Computed values

Compound	Space group	Case	Functional	Remark	Result
α-cristobalite SiO₂(101) slab with single (Q3) silanols at a coverage of 4.9 nm⁻²	-	surface O atom (bonded to Si; accepting an H bond from N, accepting an H bond from O; level with the adsorbate-free surface's top heavy atom) beside reacted Zr(NEtMe)4 (turned into C12H34N4Zr (with H2 from the slab, on O)), coverage 0.61 per nm²	PBEsol ΔSCF on r2SCAN+rVV10 geometries	its lab check passed, but had no case like this; other products may be lower	oxygen 1s ionisation energy referred to the adsorbate-free surface's vacuum level after calibration against a single measured line 535.15 eV; O 1s chemical shift referenced to the substrate's own O 1s line -2.79 eV
formation of dmap* and SiCl₂* from SiCl₂OCH(CH₂N(CH₃)₂)(CH₃)* on the NiSi(111) surface terminated by Ni and Si	-	dmap: 1-dimethylamino-2-propoxide	r2SCAN+rVV10//rev-vdW-DF2	the same calculation in rev-vdW-DF2 missed its lab check	activation energy from the adsorbed reactant 0.44 eV
single Pt adatom on hydroxylated α-Al2O3(0001), with 15.3 bridging OH per nm²	-	unreacted with the surface	rev-vdW-DF2	the same calculation in r2SCAN+rVV10 missed its lab check; the program warned about an electronic state	binding energy relative to the free atom (positive = bound) 2.03 eV
aluminum arsenide	-	-	GGA-PBEsol	-	nearest-neighbor As–Al distance (4 Al atoms) 2.46 angstrom; radial force constant kr between As and each of its 4 nearest Al neighbours 5.8 eV/Å²
reactant complex of the gas-phase abstraction Ru(chd)(CO)3 + H → Ru(cyclo[CH2CHCHCHCHCH])(CO)3 + H2	-	doublet; chd: 1,3-cyclohexadiene	ωB97X-D3(BJ)	-	d(C–H) for the bond broken by the reaction 1.11 angstrom; bond order (Mayer) of the C–H bond broken on going from reactants to products 0.92; internuclear distance R(H–H) of the bond created by the reaction 2.05 angstrom; Mayer bond index for the H-H bond formed by the reaction 0.00
F atom adsorbed on the amorphous HfO₂ surface at 6.7 OH/nm²	-	coverage 0.84 per nm²	r2SCAN+rVV10	not checked against measurements; one small patch, and a learned potential made the glass	adsorption energy, negative when adsorption is favourable -2.95 eV; adsorption energy per half F₂ molecule consumed, free F₂ as reference -2.09 eV
silicon	-	F interstitial, charge +1, C2 symmetry, local vibrational mode: the only one, an asymmetric Si-F-Si stretch	r²SCAN	-	harmonic vibrational frequency 603 1/cm; harmonic vibrational frequency (64-site supercell, single k-point) 622 1/cm
one V atom on a free-standing trigonal-prismatic (1H) MoS₂ monolayer missing one S atom from its upper face	-	-	rev-vdW-DF2 on r2SCAN+rVV10 geometries	not checked against measurements	Eb(top→bottom) through the sheet, referenced to the landing site 3.10 eV; through-sheet diffusion barrier from below, starting at the landing site 1.57 eV
2H-tungsten disulfide	P6₃/mmc	As substituting for W	DD-RSH-CAM	-	distance between As and its nearest neighbor S in the 0 charge state 2.38 angstrom; magnitude of the As displacement from its lattice site for defect charge 0 0.39 angstrom; distance between As and its nearest neighbor S in the -1 charge state 2.37 angstrom; magnitude of the As displacement from its lattice site for defect charge -1 0.38 angstrom
the gas-phase dissociative electron attachment e⁻ + PtBr4 → PtBr3 + Br⁻	-	-	ωB97M-V//ωB97X-D3(BJ)	not checked against measurements; a ground state's spin is unsure	thermochemical onset at 0 K -2.01 eV
polar Pca2₁ Hf₀.₅Zr₀.₅O₂ with cation-site Al and anion-site F fractions of 3.12% and 1.56% respectively	-	stress-free, one quasi-random Zr16Hf15AlO63F cell	r2SCAN+rVV10	-	V/N_cation 33.44 Å3; mean polar displacement of the anions from their fluorite sites 0.271 angstrom
bond scission of adsorbed Al(CH₃)I that gives Al(CH₃)* and I* on molybdenum (110)	-	-	harmonic transition-state theory on r2SCAN+rVV10//rev-vdW-DF2	the same calculation in rev-vdW-DF2 missed its lab check on barriers; an earlier saddle may be higher	common logarithm of the rate constant of the back reaction in s⁻¹ per site, at 300 °C and unit coverages 9.5